DFT results

## LaNi2Sn2 [I4/mmm], r2SCAN structure
HSE06 + Boltzmann transport with a constant mean free path results
remark: the same calculation in r2SCAN missed its lab check
nH(295 K) from the magnitude of the mean Hall coefficient: 5.82 ×10²² cm⁻³
μH(295 K) per nm of mean free path: 0.850 cm²/Vs

## initially unpassivated NiAl(110) with fluorine adsorbed to an areal density of 1.1 atoms/nm², cell area 0.92 nm²
r2SCAN+rVV10 results
initial-state mean Bader charge of the surface aluminum atoms that go on to bond 1 added F: 1.51 e
Q_Bader (mean, after modification) of surface Al bonded to 1 added F: 1.99 e
mean Al–Ni back-bond length before modification, for back bonds that stay intact, surface Al bonded to 1 of the added F: 2.508 Å
mean interatomic distance along intact Al–Ni back bonds in the modified surface, for surface Al binding 1 added F: 2.593 Å

## 3R-molybdenum disulfide, Cu_Mo center
DD-RSH-CAM results
remark: this method missed its lab check on levels
no-phonon line energy for electron trapping by the defect in charge state 0: 1.13 eV
E_rel (e⁻ capture at q = 0): 0.05 eV
emission peak energy for radiative electron capture in charge state 0: 1.09 eV
PL band width W(300 K) for electron capture by the 0 state: 0.12 eV

## a free-standing (111) film of 5 cation layers cut from monoclinic (P21/c) ZrO2, in-plane lattice relaxed, with areas as cut, bare
r2SCAN+rVV10 results
remark: not checked against measurements
cation layer 1–2 spacing (surface layer = 1, avg. of both sides): 2.859 Å
cation layer 2–3 spacing (surface layer = 1, avg. of both sides): 2.881 Å

## gas-phase dissociation MeSO3H⁻ (in loosely held pieces) → CH2SO2OH⁻ + H, parent molecule: methanesulfonic acid
ωB97M-V//ωB97X-D3(BJ) results
remark: not checked against measurements
ΔE_diss(0 K): 2.17 eV

## a C dangling bond (backed by three C, a C on a Si site of the top layer) with N in place of the C near the interface of SiO2 on the polar faces of 4H-SiC (model 4), 1.1 Å into the 4H-SiC from interface 1, the Si face, (0001), of 4H-SiC against SiO2
r²SCAN results
remark: one site in one model; one charge is only metastable; the same calculation in HSE06 missed its lab check
Et − Ev (0/-1), 4H-SiC: 2.71 eV
Et − Ev (-1/-2), 4H-SiC: 3.03 eV

## H_i near the a-HfO₂/a-Al₂O₃ interface, z = 2.3 Å into a-HfO₂ (z = 0 at interface 2), nearest bonded atoms 1 O at q = +1 and 2 Hf at q = -1, εF = ε_VBM of a-HfO₂, μ set by molecular H₂
HSE results
remark: one site in one model; the H stays a proton, with its electrons on the stack's own atoms; not checked against measurements
ΔEf, charge state 0: 1.57 eV

## an isolated pair of neutral Ta and Bi atoms, lowest electronic state found, classical scattering by the repulsive part of the potential, by centre-of-mass energy
scalar-relativistic r2SCAN results
remark: not checked against measurements
diffusion cross-section Q⁽¹⁾ at E = 100 eV: 6.08 Å²
diffusion cross-section Q⁽¹⁾ at E = 300 eV: 3.96 Å²
diffusion cross-section Q⁽¹⁾ at E = 1000 eV: 2.31 Å²
diffusion cross-section Q⁽¹⁾ at E = 3000 eV: 1.34 Å²

## monoclinic hafnium oxide, N_O-N_O complex, charge +1, spin 1/2, on the O site with 3 Hf at a mean 2.08 Å and the O site with 3 Hf at a mean 2.08 Å, about C1 symmetry, nucleus: N with 1 N at 1.36 Å and 2 Hf at 2.10 to 2.19 Å, part of the defect and with the most spin
HSE results
p contribution to the site's PAW-sphere spin magnetisation: 0.394 electrons

## reaction 1/2 [CoCl2]2(g) + 6 SiH3Cl(g) → CoSi2(s) + 4 SiCl2(g) + 9 H2(g)
ωB97M-V with measured sublimation enthalpies and rev-vdW-DF2's formation energy of the solid results
remark: this method missed its lab check
ΔrH(298 K): 2.02 eV

## (0001) surface of ruthenium with a quarter monolayer of oxygen in a (2×2) array of hcp hollows, following uptake of 7.9 chlorine atoms per square nanometer, reaction HCl(g) → Cl(surface) + 1/2 H2(g), cell area 1.01 nm²
r2SCAN+rVV10 results
remark: this method missed its lab check
mean ΔE_rxn from zero up to this coverage: -1.14 eV

## TiCl₄⁺ + NH₃ + 2e⁻ channel in electron ionization of gas-phase TiCl₄(NH₃)
PBE0-D3(BJ)//ωB97X-D3(BJ) results
remark: not checked against measurements
Eth (thermochemical, 0 K): 11.82 eV

## W(CH₃)₃(CH)_ads on tungsten (110)
RPBE//rev-vdW-DF2 results
remark: the same calculation in rev-vdW-DF2 missed its lab check
E_form (ref. W(s), CH₄(g), H₂(g)): 3.25 eV

## wurtzite Ga0.75Sc0.25N with Y on 2.08% of the cation sites, stress-free, one quasi-random Ga35Sc12YN48 cell
r2SCAN+rVV10 results
mean Z*⊥(N), perpendicular to c: -2.79 e
mean transverse (Born) effective charge Z*T of N for displacement and polarization along c: -2.93 e

## O + Mo system (two neutral atoms in free space), lowest state found, E(AB) − E(A) − E(B)
scalar-relativistic CCSD(T) results
remark: not checked against measurements
interatomic potential energy U(r) at r = 0.7 Å: 213.7 eV
interatomic potential energy U(r) at r = 0.8 Å: 117.4 eV
interatomic potential energy U(r) at r = 0.9 Å: 64.26 eV
interatomic potential energy U(r) at r = 1 Å: 34.56 eV
interatomic potential energy U(r) at r = 1.1 Å: 17.40 eV
interatomic potential energy U(r) at r = 1.2 Å: 7.183 eV

## non-crystalline SiOCN with 11 atom % H (represented by Si₄₀O₄₀N₁₈C₁₀H₁₄), reaction Si-O + HF → Si-F + H-O of one molecule with one Si-O bond, site selected as typical, Si–O distance 1.62 Å, first shell of 3 O and 1 N for the attacked Si and 2 Si for the leaving O, Si–O–Si = 120°
PBE0-D3(BJ) on r2SCAN+rVV10 geometries results
remark: the same calculation in r2SCAN+rVV10 missed its lab check on reaction energies; the glass is a bond-switching model; the attacked bond doesn't fully break
ΔEr with respect to the isolated gas molecule and the empty glass host (exothermic if < 0): 0.64 eV

## Be substituting for B in free-standing single-layer h-BN
HSE results
remark: such values missed their lab check
transition level ε(0/−1) measured from the VBM: 1.28 eV
position of the 0/-1 defect transition level relative to E_vac: -5.29 eV

## threefold-coordinated Ge atom with three O neighbors and a dangling bond in the vicinity of the nitrided-GeO₂/Ge(001) interface, 5.1 Å into the amorphous GeO2 from interface 1, total charge 0, reaction: Ge• + H2 → Ge-H + H
r2SCAN+rVV10 results
remark: one path at one site in one model; the end was held apart, and is no minimum; not checked against measurements
reaction energy ΔEr (EFS − EIS): 0.96 eV

## gas-phase dissociative electron attachment e⁻ + tBuNH2 → tBu + NH2⁻, parent molecule: tert-butylamine
B2GP-PLYP-D3(BJ)//ωB97X-D3(BJ) results
remark: not checked against measurements
Eth (thermochemical, 0 K): 2.85 eV

## AlN(0001), with NH2 on three in four of the top Al atoms and NH3 on the rest, carrying the product of Mo(CO)6 → Mo(CO)5* + CO, H2 adsorbed, supercell area of 1.00 nm²
transition-state theory on ωB97M-V//r2SCAN+rVV10 results
remark: not checked against measurements; the polar slab has an unscreened field
Arrhenius activation energy Ea,des for desorption of the intact molecule, T = 250 °C: 0.00 eV
lg(k_des/s⁻¹), molecular desorption, T = 150 °C: 11.8
lg(k_des/s⁻¹), molecular desorption, T = 250 °C: 11.8
lg(k_des/s⁻¹), molecular desorption, T = 350 °C: 11.8
lg(k_des/s⁻¹), molecular desorption, T = 450 °C: 11.8

## reaction Cu(iPr-amd)* + H* → Cu* + HiPr-amd* on Al-terminated θ-CuAl2(001), HiPr-amd: N,N'-diisopropylacetamidine, iPr-amd: N,N'-diisopropylacetamidinate
harmonic transition-state theory on r2SCAN+rVV10//rev-vdW-DF2 results
remark: the same calculation in rev-vdW-DF2 missed its lab check on barriers; the surface itself rearranges; the saddle is only one stage's, and another may be higher; DFT didn't follow the whole path
common logarithm of the rate constant of the back reaction in s⁻¹ per site, at 300 °C and unit coverages: 2.6

## Ta(CH₃OH)(CH₃O)(NH)* → Ta(CH₃O)(NH)* + CH₃OH* on the N-terminated ε-TaN(101̄1) surface
rev-vdW-DF2 results
Ta-O separation at the saddle point for the dissociating bond: 3.22 Å
magnitude of the imaginary vibrational wavenumber at the saddle point, slab kept rigid: 91 cm⁻¹
q_ads(TS), net Bader charge: 0.27 e
ΔE_ZPE‡ for the forward reaction: -0.05 eV

## electron-impact dissociative attachment of GeHFCl₂ gas forming GeHCl₂ and F⁻
PBE0-D3(BJ)//ωB97X-D3(BJ) results
remark: not checked against measurements
Eth (thermochemical, 0 K): 1.88 eV

## ε-NiIn
r²SCAN results
remark: not checked against measurements
ρ₀λ product along a (constant mean free path approximation): 32.8 ×10⁻¹⁶ Ω m²
ρ₀λ product along c (constant mean free path approximation): 6.08 ×10⁻¹⁶ Ω m²
direction-averaged ρ₀λ product (constant mean free path approximation): 13.3 ×10⁻¹⁶ Ω m²

## gaseous Mg(iPr-amd), name: (N,N'-diisopropylacetamidinato)magnesium
binary-encounter-Bethe (BEB) theory on Hartree-Fock orbitals with an ωB97M-V threshold results
remark: not checked against measurements
ionization rate constant Kiz for Maxwellian electrons at Te = 2 eV: 2.8e-15 m³/s
ionization rate constant Kiz for Maxwellian electrons at Te = 3 eV: 1.2e-14 m³/s
ionization rate constant Kiz for Maxwellian electrons at Te = 5 eV: 4.9e-14 m³/s
ionization rate constant Kiz for Maxwellian electrons at Te = 10 eV: 2.1e-13 m³/s

## MoSi₂ (molybdenum disilicide) [I4/mmm], Pt_Mo center
r²SCAN results
remark: not checked against measurements; may not be converged with the cell's size
heat of solution of platinum (references: bulk Pt and bulk Mo): 2.19 eV

## BCl₃ on beta-Si₃N₄ (0001) having 6.0 OH/nm² plus 6.0 NH/nm², undissociated, 0.67 molecules/nm²
r2SCAN+rVV10 results
remark: the surface is metastable, as it has a lower form; a bond of the surface opens
shortest interfacial B-O bond, adsorbate B to substrate O: 1.42 Å
shortest hydrogen bond donated by surface O-H groups, H···Cl distance: 2.15 Å
largest adsorption-induced change in B-Cl bond length: 0.247 Å

## gas-phase dissociative electron attachment e⁻ + BF3(SMe2) → BF3⁻ + Me2S
PBE0-D3(BJ)//ωB97X-D3(BJ) results
remark: not checked against measurements
Eth (thermochemical, 0 K): 0.91 eV

## amorphous Al₂O₃ with 7.2×10¹⁴ F atoms/cm², reaction Al* + 3 F* + 2 CO(g) → Al vacancy + AlF3(CO)2(g) at a top Al atom (originally bonded to 2 O and 2 F), cell area 1.11 nm²
RPBE//r2SCAN+rVV10 results
remark: not checked against measurements; one patch of a glass that a learned potential made; the surface is metastable, as it has a lower form
overall reaction energy, normalized per atom removed: 1.04 eV

## wurtzite Al₀.₆₇Sc₀.₃₃N(0001) film sandwiched between two Al(111) electrodes under short-circuit boundary conditions, 8-cation-layer monodomain film, zigzag-chain ordering of the minority cation, abrupt interfaces, face-centered cubic aluminum strained to match
LDA on r2SCAN+rVV10 geometries results
remark: the same calculation in r2SCAN+rVV10 missed its lab check; an electrode reconstructed; includes any change in the interface's bonding
change in electron barrier height on polarisation reversal (pointing away from the electrode minus towards it): -0.12 eV

## oxygen vacancy with incorporated sulfur near the interface between amorphous Al₂O₃ and the amorphous InGaZnO₄ beneath it, in the amorphous InGaZnO₄, 0.7 Å away from interface 2
HSE results
remark: one site in one model; shallow levels aren't counted; includes a wider rearrangement of the stack
q(EF = E_VBM), a-InGaZnO₄: 4 e
equilibrium defect charge in the n-type limit, EF = EC of amorphous InGaZnO₄: 0.00 e

## organosilicate glass (SiCOH) with CH2 as a quarter of its bridges (modelled as Si32C16O48H32), reaction Si-C + H2O → Si-OH + H-C of one molecule with one Si-C bond, at one 1.87 Å bond picked for a low product, with the attacked Si bonded to 2 O and 2 C, and the leaving C to 2 H and 2 Si at angles of 107°, 111° and 116° to the bond
r2SCAN on r2SCAN+rVV10 geometries results
remark: not checked against measurements; the glass is a bond-switching model
energy of the pre-reaction complex relative to the gas-phase molecule and the bare glass: -0.36 eV